First-principles data

HSE06 gives a Ga vacancy near the GaN(1-100)/SiO2 interface (6.3-Å depth into GaN relative to interface 1, bonded to 4 N atoms) (remark: one site in one model; the defect moves or rebonds away from this site; this method missed its lab check) a transition level above valence band of GaN (+4/+3) of 0.00 eV, a transition level below conduction band of GaN (+4/+3) of 3.21 eV, a transition level above valence band of amorphous SiO2 (+4/+3) of 0.89 eV, a transition level below conduction band of amorphous SiO2 (+4/+3) of 6.58 eV, a transition level above valence band of GaN (+3/0) of 0.86 eV and a transition level below conduction band of GaN (+3/0) of 2.35 eV.

HSE06 gives N_O near the Al2O3/GaN(0001) interface (interface 1, GaN (0001) (Ga face)/amorphous Al2O3, d = 4.7 Å into the Al2O3, site bonded to 3 Al atoms) (remark: one site in one model; this method missed its lab check) a transition level above valence band of GaN (0/-1) of 1.04 eV, a transition level below conduction band of GaN (0/-1) of 2.17 eV, a transition level above valence band of amorphous Al2O3 (0/-1) of 1.96 eV and a transition level below conduction band of amorphous Al2O3 (0/-1) of 3.48 eV.